When cubic Ta3W in Pm-3n is calculated with GGA-PBEsol, the V/N is 17.4 Å³/atom. We ran HSE03+SOC on monoclinic Sc4Se3STe2 in C2 and found that its computed Eg^dir is 1.631 eV.